Relaxed structures from a DFT study of Ti on Ge's site in Ge4Se3S (P-1)

They can include metastable forms and reference structures, such as a clean host or a free molecule. Learned potentials proposed many of the starting structures, and made any amorphous part.

A periodic cell (Ge31S8Se24Ti, atomic moments summing to 1.5 μB), relaxed in r2SCAN+rVV10 with forces of up to 0.10 eV/Å left:
64
Lattice="-11.7588 0.0165 -0.0215 3.5389 -2.9523 -10.8487 -3.7098 -11.5476 0.0072" pbc="T T T"
Ge -11.755 -13.432 -9.472
Ge -5.861 -13.413 -9.49
Ge -3.511 -10.511 -9.504
Ge -1.084 -7.693 -9.484
Ge -6.963 -7.626 -9.542
Ge -9.331 -10.578 -9.409
Ge -4.491 -4.77 -9.397
Ge 1.379 -4.819 -9.388
Se -8.358 -13.787 -9.158
Se -6.012 -10.884 -9.213
Se -9.465 -8.035 -9.227
Se -3.602 -7.987 -9.219
Se -1.135 -5.168 -9.16
Se -7.025 -5.096 -9.211
Se -2.465 -13.823 -9.084
Se -0.104 -10.94 -9.096
S -3.097 -10.857 -7.11
S -8.875 -10.882 -7.037
Se -0.664 -8.055 -6.956
Se -6.54 -7.952 -7.029
S -9.939 -5.191 -7.049
S -4.044 -5.124 -7.031
Se -1.699 -2.205 -6.968
Se -7.579 -2.243 -6.93
Ge -0.755 -10.574 -6.668
Ge -6.491 -10.487 -6.703
Ge -9.88 -7.616 -6.708
Ge -4.017 -7.541 -6.702
Ge -7.559 -4.824 -6.684
Ge -1.651 -4.755 -6.668
Ge -8.747 -13.282 -6.625
Ge -2.934 -13.22 -6.641
Ti -8.818 -1.332 -4.69
Ge -10.195 -9.74 -4.164
Ge -11.291 -4.015 -4.206
Ge -6.883 -12.654 -4.099
Ge -4.425 -9.693 -4.068
Ge -7.922 -6.929 -4.134
Ge -2.073 -6.908 -4.125
Ge -5.447 -3.927 -4.11
Se -10.103 -12.25 -3.921
S -8.919 -3.682 -3.946
Se -4.367 -12.235 -3.834
S -7.817 -9.332 -3.793
S -2.025 -9.307 -3.8
Se -11.31 -6.545 -3.849
Se -5.411 -6.48 -3.825
S -3.069 -3.532 -3.781
Se -9.413 -0.722 -2.133
Se -10.769 -9.382 -1.679
Se -11.826 -3.576 -1.712
Se -4.91 -9.326 -1.575
Se -8.37 -6.437 -1.643
Se -2.489 -6.447 -1.619
Se -6.002 -3.553 -1.642
Se -3.578 -0.655 -1.609
Ge -13.267 -9.834 -1.504
Ge -8.531 -3.87 -1.545
Ge -7.436 -9.67 -1.411
Ge -10.869 -6.846 -1.351
Ge -2.588 -3.902 -1.424
Ge -0.055 -1.071 -1.395
Ge -6.113 -1.011 -1.408
Ge -4.994 -6.791 -1.329

A periodic cell (Ge31S8Se24Ti, charge -2, atomic moments summing to 1.5 μB), relaxed in r2SCAN+rVV10 with forces of up to 0.13 eV/Å left:
64
Lattice="-11.7588 0.0165 -0.0215 3.5389 -2.9523 -10.8487 -3.7098 -11.5476 0.0072" pbc="T T T"
Ge -5.838 -13.474 -9.472
Ge -6.976 -7.701 -9.516
Ge -11.703 -13.452 -9.408
Ge -3.454 -10.524 -9.412
Ge -1.048 -7.604 -9.413
Ge -4.517 -4.824 -9.437
Ge 1.348 -4.686 -9.354
Se -8.392 -13.826 -9.293
Se -5.977 -10.908 -9.265
Ge -9.375 -10.606 -9.342
Se -9.475 -8.058 -9.188
Se -3.588 -7.972 -9.243
Se -7.041 -5.17 -9.23
Se -1.173 -5.045 -9.202
Se -2.429 -13.715 -8.966
Se -0.108 -11.002 -8.897
S -4.107 -5.142 -7.068
S -8.794 -10.987 -7.03
S -3.187 -10.765 -7.011
Se -6.516 -8.036 -7.028
Se -0.694 -7.904 -6.968
S -9.96 -5.119 -7.039
Se -1.859 -2.176 -7.001
Se -7.445 -2.361 -6.928
Ge -6.411 -10.587 -6.762
Ge -4.829 -1.877 -6.764
Ge -3.999 -7.566 -6.746
Ge -10.003 -7.537 -6.687
Ge -7.54 -4.877 -6.711
Ge -1.718 -4.677 -6.71
Ge -2.674 -13.067 -6.489
Ge -0.866 -10.888 -6.428
Ti -8.708 -1.379 -4.754
Ge 0.462 -3.997 -4.275
Ge -10.201 -9.752 -4.233
Ge -7.935 -6.918 -4.17
Ge -2.087 -6.887 -4.161
Ge -6.891 -12.642 -4.11
Ge -4.45 -9.677 -4.071
Ge -5.471 -3.904 -4.106
S -8.917 -3.731 -3.975
Se -10.043 -12.253 -3.924
Se -11.326 -6.534 -3.868
Se -4.381 -12.217 -3.831
S -7.813 -9.321 -3.799
S -2.06 -9.273 -3.802
Se -5.429 -6.46 -3.818
S -3.09 -3.517 -3.766
Se -9.386 -0.722 -2.189
Se -11.827 -3.559 -1.752
Se -10.785 -9.379 -1.73
Se -8.403 -6.437 -1.658
Se -4.923 -9.309 -1.564
Se -2.507 -6.418 -1.619
Ge -8.578 -3.874 -1.57
Se -6.033 -3.537 -1.644
Se -3.568 -0.637 -1.609
Ge -13.281 -9.83 -1.523
Ge -7.451 -9.65 -1.423
Ge -10.899 -6.853 -1.374
Ge -2.583 -3.877 -1.409
Ge -0.03 -1.056 -1.412
Ge -6.117 -0.988 -1.402
Ge -5.008 -6.775 -1.318

A periodic cell (Ge31S8Se24Ti, charge -2, atomic moments summing to 2.5 μB), relaxed in r2SCAN+rVV10 with forces of up to 0.12 eV/Å left:
64
Lattice="-11.7588 0.0165 -0.0215 3.5389 -2.9523 -10.8487 -3.7098 -11.5476 0.0072" pbc="T T T"
Ge -5.836 -13.47 -9.494
Ge -3.496 -10.53 -9.502
Ge -6.97 -7.671 -9.54
Ge -1.078 -7.685 -9.466
Ge -11.715 -13.441 -9.446
Ge -9.36 -10.594 -9.395
Ge -4.486 -4.807 -9.42
Ge 1.38 -4.812 -9.395
Se -6.004 -10.921 -9.255
Se -8.352 -13.82 -9.219
Se -9.474 -8.045 -9.205
Se -3.603 -7.997 -9.228
Se -7.021 -5.139 -9.218
Se -1.137 -5.142 -9.172
Se -2.439 -13.814 -9.071
Se -0.114 -10.97 -9
S -3.155 -10.837 -7.099
S -8.845 -10.937 -7.039
Se -0.678 -8.057 -6.954
Se -6.53 -8.008 -7.028
S -9.947 -5.169 -7.047
S -4.059 -5.133 -7.038
Se -1.729 -2.214 -6.968
Se -7.515 -2.291 -6.921
Ge -6.455 -10.557 -6.737
Ge -9.925 -7.592 -6.68
Ge -4.012 -7.565 -6.703
Ge -7.547 -4.854 -6.686
Ge -1.666 -4.75 -6.664
Ge -4.955 -1.804 -6.673
Ge -2.879 -13.187 -6.615
Ge -0.822 -10.675 -6.535
Ti -8.793 -1.304 -4.781
Ge -10.188 -9.756 -4.191
Ge -7.921 -6.92 -4.157
Ge -11.294 -3.974 -4.21
Ge -6.891 -12.629 -4.113
Ge -4.439 -9.661 -4.067
Ge -2.094 -6.864 -4.116
Ge -5.454 -3.893 -4.116
S -8.926 -3.672 -3.958
Se -10.081 -12.258 -3.948
Se -11.326 -6.519 -3.855
Se -4.374 -12.214 -3.831
S -7.808 -9.322 -3.786
S -2.05 -9.251 -3.787
Se -5.415 -6.463 -3.829
S -3.072 -3.516 -3.775
Se -9.393 -0.698 -2.178
Se -10.767 -9.382 -1.698
Se -11.822 -3.555 -1.702
Se -4.908 -9.305 -1.561
Se -8.387 -6.427 -1.649
Se -2.504 -6.406 -1.591
Ge -8.561 -3.848 -1.565
Se -6.018 -3.537 -1.643
Se -3.575 -0.639 -1.606
Ge -13.275 -9.818 -1.492
Ge -7.432 -9.656 -1.392
Ge -10.878 -6.854 -1.353
Ge -2.594 -3.861 -1.404
Ge -6.124 -0.991 -1.412
Ge -0.032 -1.034 -1.401
Ge -5.006 -6.766 -1.311

A periodic cell (Ge31S8Se24Ti, charge -1, atomic moments summing to 2.1 μB), relaxed in r2SCAN+rVV10 with forces of up to 0.10 eV/Å left:
64
Lattice="-11.7588 0.0165 -0.0215 3.5389 -2.9523 -10.8487 -3.7098 -11.5476 0.0072" pbc="T T T"
Ge -5.844 -13.451 -9.481
Ge -3.512 -10.51 -9.501
Ge -6.962 -7.654 -9.532
Ge -1.071 -7.695 -9.459
Ge -11.719 -13.443 -9.438
Ge -9.36 -10.59 -9.393
Ge -4.472 -4.794 -9.402
Ge 1.393 -4.798 -9.379
Se -8.351 -13.809 -9.186
Se -6.015 -10.91 -9.233
Se -9.471 -8.045 -9.217
Se -3.601 -7.98 -9.226
Se -1.122 -5.16 -9.172
Se -7.003 -5.126 -9.206
Se -2.441 -13.802 -9.061
Se -0.116 -10.971 -9.006
S -3.151 -10.842 -7.113
S -8.865 -10.907 -7.039
Se -0.673 -8.058 -6.953
Se -6.527 -7.994 -7.026
S -9.939 -5.18 -7.042
S -4.042 -5.142 -7.034
Se -1.695 -2.221 -6.976
Se -7.534 -2.286 -6.927
Ge -8.706 -13.317 -6.654
Ge -6.473 -10.535 -6.721
Ge -9.914 -7.606 -6.701
Ge -4.004 -7.561 -6.71
Ge -7.543 -4.851 -6.68
Ge -1.641 -4.763 -6.676
Ge -2.878 -13.187 -6.618
Ge -0.817 -10.675 -6.554
Ti -8.795 -1.303 -4.786
Ge -10.2 -9.738 -4.178
Ge -7.923 -6.913 -4.159
Ge -11.286 -3.994 -4.215
Ge -6.892 -12.636 -4.1
Ge -4.43 -9.68 -4.066
Ge -2.08 -6.882 -4.115
Ge -5.461 -3.903 -4.099
S -8.921 -3.679 -3.968
Se -10.094 -12.25 -3.944
Se -11.315 -6.534 -3.85
Se -4.379 -12.222 -3.829
S -7.819 -9.32 -3.799
S -2.043 -9.273 -3.784
Se -5.416 -6.463 -3.825
S -3.078 -3.515 -3.774
Se -9.406 -0.706 -2.18
Se -10.766 -9.385 -1.69
Se -8.385 -6.421 -1.66
Se -11.823 -3.564 -1.713
Se -4.919 -9.318 -1.576
Se -2.5 -6.412 -1.605
Ge -8.565 -3.851 -1.571
Se -6.02 -3.537 -1.641
Se -3.59 -0.638 -1.605
Ge -13.275 -9.83 -1.498
Ge -7.449 -9.654 -1.418
Ge -10.875 -6.852 -1.358
Ge -2.59 -3.867 -1.418
Ge -0.038 -1.052 -1.4
Ge -6.133 -0.99 -1.421
Ge -5.002 -6.785 -1.326

A periodic cell (Ge31S8Se24Ti, charge +1, atomic moments summing to 0.8 μB), relaxed in r2SCAN+rVV10:
64
Lattice="-11.7588 0.0165 -0.0215 3.5389 -2.9523 -10.8487 -3.7098 -11.5476 0.0072" pbc="T T T"
Ge -5.879 -13.403 -9.492
Ge -3.525 -10.496 -9.535
Ge -1.088 -7.696 -9.49
Ge -6.964 -7.614 -9.53
Ge -11.76 -13.406 -9.449
Ge -9.333 -10.577 -9.411
Ge -4.486 -4.762 -9.39
Ge 1.383 -4.829 -9.39
Se -6.021 -10.879 -9.216
Se -9.464 -8.033 -9.228
Se -3.604 -7.979 -9.223
Se -1.131 -5.166 -9.184
Se -7.019 -5.076 -9.204
Se -8.366 -13.784 -9.132
Se -2.47 -13.816 -9.116
Se -0.106 -10.925 -9.084
S -3.104 -10.852 -7.131
S -9.949 -5.191 -7.052
S -8.877 -10.863 -7.039
Se -0.669 -8.054 -6.955
Se -6.546 -7.938 -7.02
S -4.035 -5.119 -7.03
Se -1.648 -2.205 -6.966
Se -7.604 -2.225 -6.891
Ge -2.917 -13.193 -6.71
Ge -6.489 -10.476 -6.701
Ge -0.77 -10.55 -6.667
Ge -9.878 -7.619 -6.715
Ge -4.019 -7.535 -6.7
Ge -7.578 -4.821 -6.695
Ge -1.633 -4.771 -6.689
Ge -8.776 -13.255 -6.601
Ti -8.868 -1.36 -4.612
Ge -10.214 -9.704 -4.169
Ge -4.401 -9.71 -4.072
Ge -7.918 -6.931 -4.144
Ge -2.082 -6.902 -4.111
Ge -5.421 -3.956 -4.139
Ge 0.356 -4.041 -4.146
Ge -3.107 -1.145 -4.133
Se -10.147 -12.251 -3.969
Se -4.286 -12.272 -3.853
S -9.009 -3.626 -3.907
S -7.838 -9.335 -3.803
S -2.017 -9.305 -3.804
Se -11.317 -6.53 -3.837
Se -5.403 -6.505 -3.835
S -3.045 -3.557 -3.775
Se -9.346 -0.728 -2.094
Se -10.764 -9.371 -1.674
Se -11.841 -3.592 -1.67
Se -5.993 -3.563 -1.668
Se -4.905 -9.352 -1.583
Se -2.49 -6.457 -1.604
Se -8.371 -6.444 -1.648
Se -3.546 -0.674 -1.645
Ge -13.253 -9.803 -1.507
Ge -8.51 -3.897 -1.504
Ge -7.428 -9.691 -1.425
Ge -2.609 -3.91 -1.399
Ge -0.025 -1.093 -1.394
Ge -6.083 -1.035 -1.44
Ge -10.871 -6.838 -1.336
Ge -4.994 -6.811 -1.333

A periodic cell (Ge31S8Se24Ti, charge +2), relaxed in r2SCAN+rVV10:
64
Lattice="-11.7588 0.0165 -0.0215 3.5389 -2.9523 -10.8487 -3.7098 -11.5476 0.0072" pbc="T T T"
Ge -3.555 -10.486 -9.583
Ge -5.935 -13.379 -9.499
Ge -1.107 -7.678 -9.53
Ge -6.981 -7.583 -9.532
Ge -11.731 -13.399 -9.421
Ge -9.343 -10.549 -9.416
Ge 1.365 -4.827 -9.416
Ge -4.506 -4.717 -9.37
Se -3.625 -7.968 -9.267
Se -2.46 -13.807 -9.156
Se -6.049 -10.86 -9.224
Se -9.478 -8.002 -9.234
Se -1.154 -5.143 -9.233
Se -7.04 -5.041 -9.198
Se -0.117 -10.91 -9.123
Se -8.389 -13.757 -9.02
S -3.112 -10.848 -7.173
S -9.982 -5.148 -7.073
S -8.927 -10.805 -7.029
Se -0.697 -8.015 -6.994
Se -6.56 -7.92 -7.029
S -4.032 -5.127 -7.025
Se -1.629 -2.209 -6.975
Ge -2.913 -13.18 -6.786
Se -7.697 -2.174 -6.848
Ge -0.771 -10.512 -6.718
Ge -6.528 -10.45 -6.711
Ge -9.915 -7.575 -6.73
Ge -4.024 -7.55 -6.736
Ge -7.619 -4.776 -6.7
Ge -1.623 -4.796 -6.732
Ge -8.885 -13.163 -6.478
Ti -9.122 -1.323 -4.504
Ge -5.378 -4.018 -4.261
Ge -2.934 -1.268 -4.343
Ge -10.296 -9.611 -4.162
Ge -7.932 -6.917 -4.198
Ge -4.319 -9.733 -4.123
Ge -2.084 -6.902 -4.116
Ge 0.215 -4.001 -4.107
Se -10.377 -12.205 -4.013
Se -4 -12.304 -3.888
S -7.902 -9.318 -3.86
Se -5.405 -6.541 -3.879
S -9.077 -3.535 -3.914
S -1.972 -9.309 -3.79
Se -11.328 -6.483 -3.838
S -2.995 -3.641 -3.829
Se -9.315 -0.727 -1.967
Se -3.533 -0.7 -1.852
Se -5.989 -3.556 -1.778
Se -10.77 -9.335 -1.653
Se -8.376 -6.409 -1.686
Se -4.902 -9.392 -1.649
Se -2.501 -6.475 -1.609
Se -11.847 -3.597 -1.621
Ge -13.252 -9.762 -1.471
Ge -7.422 -9.74 -1.505
Ge -8.475 -3.888 -1.485
Ge -6.055 -1.042 -1.503
Ge -5.008 -6.85 -1.372
Ge -2.627 -3.923 -1.407
Ge -10.873 -6.795 -1.328
Ge -0.019 -1.091 -1.346

A periodic cell (Ge31S8Se24Ti, charge +2), relaxed in r2SCAN+rVV10:
64
Lattice="-11.7588 0.0165 -0.0215 3.5389 -2.9523 -10.8487 -3.7098 -11.5476 0.0072" pbc="T T T"
Ge -3.574 -10.482 -9.598
Ge -1.125 -7.683 -9.55
Ge -6.996 -7.601 -9.561
Ge -11.758 -13.406 -9.457
Ge -5.929 -13.383 -9.52
Ge -9.351 -10.572 -9.434
Ge 1.36 -4.837 -9.436
Ge -4.506 -4.731 -9.4
Se -9.492 -8.027 -9.259
Se -3.644 -7.965 -9.279
Se -2.478 -13.823 -9.159
Se -6.064 -10.862 -9.244
Se -1.159 -5.151 -9.244
Se -7.042 -5.058 -9.234
Se -8.394 -13.768 -9.088
Se -0.126 -10.921 -9.131
S -3.134 -10.846 -7.189
Se -6.578 -7.92 -7.054
S -9.985 -5.177 -7.097
S -8.937 -10.832 -7.047
Se -0.705 -8.036 -7.014
S -4.05 -5.124 -7.049
Se -1.641 -2.208 -7.001
Se -7.679 -2.206 -6.888
Ge -2.925 -13.172 -6.787
Ge -9.922 -7.6 -6.76
Ge -6.542 -10.456 -6.725
Ge -0.798 -10.53 -6.732
Ge -4.041 -7.543 -6.744
Ge -7.62 -4.809 -6.742
Ge -1.643 -4.789 -6.749
Ge -8.864 -13.207 -6.543
Ti -9.016 -1.36 -4.591
Ge -5.395 -4.02 -4.262
Ge -3.027 -1.224 -4.28
Ge -10.286 -9.642 -4.207
Ge -7.943 -6.932 -4.218
Ge -4.405 -9.721 -4.122
Ge -2.128 -6.904 -4.131
Ge 0.215 -4.026 -4.146
Se -10.332 -12.247 -4.037
Se -4.176 -12.297 -3.901
S -7.905 -9.336 -3.872
Se -11.357 -6.503 -3.864
Se -5.417 -6.548 -3.891
S -9.06 -3.551 -3.95
S -2.037 -9.306 -3.831
S -3.018 -3.622 -3.836
Se -9.36 -0.728 -2.087
Se -5.999 -3.579 -1.772
Se -3.575 -0.704 -1.795
Se -10.804 -9.362 -1.704
Se -8.394 -6.439 -1.704
Se -11.854 -3.599 -1.664
Se -4.941 -9.385 -1.642
Se -2.524 -6.476 -1.623
Ge -13.292 -9.781 -1.53
Ge -7.463 -9.733 -1.499
Ge -8.487 -3.919 -1.506
Ge -6.096 -1.065 -1.499
Ge -10.896 -6.829 -1.356
Ge -5.034 -6.842 -1.376
Ge -2.636 -3.926 -1.429
Ge -0.047 -1.094 -1.393

A periodic cell (Ge31S8Se24Ti, charge +1, atomic moments summing to 0.8 μB), relaxed in r2SCAN+rVV10 with forces of up to 0.11 eV/Å left:
64
Lattice="-11.7588 0.0165 -0.0215 3.5389 -2.9523 -10.8487 -3.7098 -11.5476 0.0072" pbc="T T T"
Ge -3.549 -10.51 -9.552
Ge -5.922 -13.406 -9.487
Ge -1.111 -7.7 -9.508
Ge -6.988 -7.607 -9.516
Ge -11.751 -13.421 -9.403
Ge -9.342 -10.574 -9.394
Ge 1.369 -4.836 -9.394
Ge -4.513 -4.746 -9.372
Se -6.045 -10.884 -9.209
Se -9.487 -8.029 -9.215
Se -3.628 -7.992 -9.241
Se -1.149 -5.169 -9.204
Se -7.044 -5.071 -9.168
Se -8.389 -13.778 -9.067
Se -2.474 -13.826 -9.128
Se -0.115 -10.93 -9.093
S -3.121 -10.86 -7.142
S -8.909 -10.85 -7.011
Se -0.693 -8.04 -6.966
Se -6.554 -7.943 -7.009
S -9.979 -5.172 -7.048
S -4.041 -5.139 -7.019
Se -1.661 -2.224 -6.957
Se -7.671 -2.197 -6.842
Ge -2.934 -13.204 -6.731
Ge -6.514 -10.475 -6.693
Ge -0.783 -10.537 -6.683
Ge -9.91 -7.602 -6.705
Ge -4.022 -7.556 -6.713
Ge -7.616 -4.793 -6.654
Ge -1.636 -4.799 -6.702
Ge -8.843 -13.225 -6.504
Ti -9.026 -1.286 -4.547
Ge -5.418 -4.003 -4.163
Ge -3.011 -1.243 -4.229
Ge -4.344 -9.769 -4.103
Ge -10.26 -9.705 -4.15
Ge -7.943 -6.944 -4.145
Ge -2.069 -6.945 -4.115
Ge 0.332 -4.043 -4.117
Se -10.22 -12.249 -3.963
S -9.06 -3.588 -3.891
Se -4.136 -12.33 -3.85
S -1.983 -9.354 -3.78
S -7.873 -9.348 -3.824
Se -11.321 -6.542 -3.826
Se -5.419 -6.54 -3.846
S -3.029 -3.63 -3.792
Se -9.332 -0.738 -1.97
Se -5.992 -3.587 -1.695
Se -3.519 -0.718 -1.735
Se -10.768 -9.376 -1.642
Se -4.9 -9.397 -1.622
Se -2.498 -6.5 -1.607
Se -8.383 -6.444 -1.649
Se -11.848 -3.621 -1.63
Ge -13.253 -9.8 -1.45
Ge -7.417 -9.746 -1.465
Ge -8.514 -3.899 -1.5
Ge -6.048 -1.066 -1.454
Ge -2.619 -3.951 -1.395
Ge -5.002 -6.862 -1.348
Ge -10.879 -6.844 -1.323
Ge -0.024 -1.118 -1.333

A periodic cell (Ge31S8Se24Ti, atomic moments summing to 1.6 μB), relaxed in r2SCAN+rVV10 with forces of up to 0.13 eV/Å left:
64
Lattice="-11.7588 0.0165 -0.0215 3.5389 -2.9523 -10.8487 -3.7098 -11.5476 0.0072" pbc="T T T"
Ge -3.555 -10.512 -9.563
Ge -5.934 -13.414 -9.52
Ge -1.101 -7.695 -9.516
Ge -6.984 -7.611 -9.542
Ge -11.75 -13.42 -9.424
Ge -9.359 -10.574 -9.404
Ge -4.529 -4.752 -9.417
Ge 1.374 -4.833 -9.409
Se -3.62 -7.99 -9.262
Se -6.056 -10.888 -9.24
Se -9.487 -8.026 -9.219
Se -1.147 -5.163 -9.227
Se -7.05 -5.085 -9.184
Se -8.4 -13.785 -9.109
Se -2.477 -13.828 -9.147
Se -0.129 -10.923 -9.088
S -3.143 -10.85 -7.168
S -9.98 -5.161 -7.057
S -4.038 -5.136 -7.057
S -8.903 -10.847 -7.03
Se -0.715 -8.053 -6.979
Se -6.554 -7.966 -7.034
Se -1.692 -2.224 -6.991
Se -7.657 -2.232 -6.883
Ge -2.957 -13.213 -6.736
Ge -0.805 -10.563 -6.661
Ge -6.503 -10.493 -6.718
Ge -9.933 -7.589 -6.71
Ge -4.025 -7.55 -6.742
Ge -1.639 -4.795 -6.721
Ge -7.609 -4.804 -6.644
Ge -8.841 -13.229 -6.528
Ti -8.985 -1.248 -4.631
Ge -10.239 -9.716 -4.168
Ge -7.939 -6.905 -4.154
Ge -11.32 -3.991 -4.172
Ge -5.441 -3.944 -4.152
Ge -3.044 -1.188 -4.206
Ge -4.389 -9.715 -4.102
Ge -2.081 -6.926 -4.105
Se -10.163 -12.227 -3.986
Se -4.202 -12.26 -3.855
Se -11.327 -6.526 -3.851
Se -5.417 -6.485 -3.853
S -8.981 -3.662 -3.919
S -7.858 -9.305 -3.83
S -2.027 -9.33 -3.778
S -3.05 -3.59 -3.805
Se -9.376 -0.7 -1.977
Se -10.775 -9.375 -1.663
Se -8.4 -6.442 -1.66
Se -11.84 -3.595 -1.668
Se -6.009 -3.558 -1.696
Se -3.523 -0.681 -1.709
Se -4.911 -9.353 -1.616
Se -2.517 -6.442 -1.614
Ge -7.427 -9.709 -1.469
Ge -8.556 -3.878 -1.55
Ge -6.059 -1.028 -1.49
Ge -13.27 -9.79 -1.444
Ge -10.893 -6.844 -1.354
Ge -5.019 -6.82 -1.35
Ge -2.61 -3.893 -1.42
Ge -0.035 -1.087 -1.351

A periodic cell (Ge31S8Se24Ti, charge +2), relaxed in r2SCAN+rVV10:
64
Lattice="-11.7588 0.0165 -0.0215 3.5389 -2.9523 -10.8487 -3.7098 -11.5476 0.0072" pbc="T T T"
Ge -5.887 -13.392 -9.487
Ge -3.534 -10.489 -9.543
Ge -1.086 -7.705 -9.483
Ge -6.963 -7.609 -9.527
Ge -11.75 -13.409 -9.447
Ge -9.326 -10.579 -9.396
Ge 1.384 -4.84 -9.386
Ge -4.482 -4.746 -9.376
Se -6.027 -10.871 -9.209
Se -9.462 -8.033 -9.219
Se -3.606 -7.974 -9.225
Se -1.13 -5.173 -9.184
Se -7.018 -5.067 -9.208
Se -8.365 -13.774 -9.099
Se -2.46 -13.824 -9.105
Se -0.102 -10.931 -9.074
S -3.109 -10.854 -7.134
S -9.941 -5.196 -7.053
S -8.895 -10.856 -7.019
Se -6.548 -7.927 -7.019
S -4.028 -5.122 -7.021
Se -1.625 -2.206 -6.965
Se -0.666 -8.064 -6.95
Se -7.629 -2.224 -6.877
Ge -2.905 -13.18 -6.724
Ge -0.778 -10.557 -6.673
Ge -6.504 -10.466 -6.69
Ge -9.878 -7.619 -6.715
Ge -4.017 -7.542 -6.699
Ge -7.573 -4.825 -6.712
Ge -1.628 -4.78 -6.695
Ge -8.809 -13.241 -6.565
Ti -8.881 -1.385 -4.584
Ge -10.223 -9.635 -4.173
Ge -7.906 -6.918 -4.164
Ge -5.379 -3.999 -4.191
Ge -3.064 -1.182 -4.182
Ge -4.399 -9.709 -4.075
Ge -2.099 -6.899 -4.098
Ge 0.27 -4.036 -4.123
Se -10.248 -12.258 -3.999
Se -4.249 -12.281 -3.86
S -8.996 -3.57 -3.924
S -7.856 -9.326 -3.816
S -2.022 -9.299 -3.8
Se -11.323 -6.509 -3.828
Se -5.387 -6.53 -3.84
S -3.006 -3.591 -3.783
Se -9.348 -0.727 -2.116
Se -10.764 -9.362 -1.676
Se -8.363 -6.428 -1.656
Se -5.973 -3.567 -1.702
Se -3.558 -0.683 -1.696
Se -4.91 -9.368 -1.585
Se -2.489 -6.467 -1.586
Se -11.821 -3.594 -1.646
Ge -13.254 -9.789 -1.51
Ge -8.467 -3.901 -1.478
Ge -7.432 -9.703 -1.433
Ge -2.601 -3.921 -1.388
Ge -6.081 -1.052 -1.446
Ge -0.03 -1.092 -1.386
Ge -10.864 -6.825 -1.319
Ge -4.998 -6.825 -1.327

A periodic cell (Ge31S8Se24Ti, charge +1, atomic moments summing to 0.8 μB), relaxed in r2SCAN+rVV10 with forces of up to 0.15 eV/Å left:
64
Lattice="-11.7588 0.0165 -0.0215 3.5389 -2.9523 -10.8487 -3.7098 -11.5476 0.0072" pbc="T T T"
Ge -5.873 -13.45 -9.504
Ge -11.719 -13.434 -9.505
Ge -3.469 -10.555 -9.512
Ge -1.085 -7.688 -9.515
Ge -6.957 -7.645 -9.525
Ge -9.304 -10.559 -9.428
Ge -4.511 -4.795 -9.386
Ge 1.356 -4.816 -9.413
Se -3.589 -8.024 -9.263
Se -2.473 -13.822 -9.21
Se -5.972 -10.918 -9.228
Se -0.071 -10.92 -9.192
Se -9.46 -8.028 -9.227
Se -1.162 -5.163 -9.197
Se -7.038 -5.124 -9.177
Se -8.358 -13.8 -9.144
S -8.874 -10.893 -7.052
S -3.04 -10.91 -7.134
S -9.987 -5.134 -7.071
Se -6.525 -7.995 -7.019
Se -0.655 -8.049 -6.98
S -4.071 -5.162 -7.03
Se -7.626 -2.195 -7.013
Se -1.687 -2.247 -6.977
Ge -2.904 -13.313 -6.762
Ge -0.656 -10.572 -6.751
Ge -4.005 -7.595 -6.752
Ge -8.837 -13.287 -6.665
Ge -6.474 -10.523 -6.732
Ge -9.882 -7.56 -6.718
Ge -1.688 -4.804 -6.705
Ge -7.606 -4.733 -6.692
Ge -1.892 -6.989 -4.255
Ge -3.086 -1.272 -4.258
Ge -7.913 -6.906 -4.172
Ge -5.505 -3.973 -4.159
Ge -4.302 -9.78 -4.144
Ge -10.257 -9.639 -4.126
Ge 0.38 -3.883 -4.127
Ti -13.054 -12.287 -3.922
Se -10.432 -12.134 -3.883
Se -5.404 -6.499 -3.864
Se -11.229 -6.429 -3.862
S -9.099 -3.26 -3.856
Se -4.119 -12.295 -3.799
S -1.885 -9.631 -3.786
S -7.864 -9.317 -3.819
S -3.09 -3.631 -3.844
Se -3.56 -0.713 -1.755
Se -4.861 -9.393 -1.67
Se -2.448 -6.543 -1.744
Se -8.366 -6.352 -1.689
Se -6.034 -3.524 -1.686
Se -10.754 -9.288 -1.614
Se -11.908 -3.582 -1.629
Ge -7.391 -9.72 -1.48
Ge -2.652 -3.999 -1.454
Ge -8.558 -3.808 -1.534
Se -9.455 -0.65 -1.477
Ge -13.254 -9.623 -1.391
Ge -4.948 -6.864 -1.38
Ge -6.081 -1.008 -1.445
Ge -10.841 -6.754 -1.335
Ge -0.227 -1.091 -1.253
